## I41/amd TiO₂ (anatase) as a freestanding (101) slab 6 cation layers thick, 2×1 surface cell, no adsorbates
LDA on r2SCAN+rVV10 geometries results
remark: not checked against measurements; these methods wrongly put other TiO2 phases below rutile
energy with the rutile-structured bulk (P42/mnm) taken as zero: 124.7 meV per cation
bulk energy of the corresponding polymorph with respect to rutile (P42/mnm): -35.8 meV per cation